Computed values

Q: What does transition-state theory on optB88-vdW//r²SCAN+rVV10 (no better than guessing on published processes) give for the initial uptake of tricarbonyl(trimethylenemethane)ruthenium after the inhibitor trimethoxy(propyl)silane (100 Pa; a layer with a one-molecule gap in each cell wherever it stays) on bare Ru(0001) surface relative to amorphous TiO2 with 4.1 OH nm⁻² (precursor pressure of 10 Pa) (remark: r2SCAN+rVV10 missed its lab check on sticking probabilities; first steps on ideal surfaces, not a film's selectivity; one patch of a glass that a learned potential made; the limits are for a further step that takes 1 s or no time; this approach missed its lab check on selectivity; uptake on Ru(0001) may be too high)?
A: The lower bound on the base-10 logarithm of the uptake rate on Ru(0001) relative to TiO2 at 250 °C is 7.8, the lower bound on the base-10 logarithm of the uptake rate on Ru(0001) relative to TiO2 at 350 °C is 7.3, the upper end of the range of log10(rate on Ru(0001) / rate on TiO2) for uptake at 250 °C is 9.6 and the upper end of the range of log10(rate on Ru(0001) / rate on TiO2) for uptake at 350 °C is 10.9.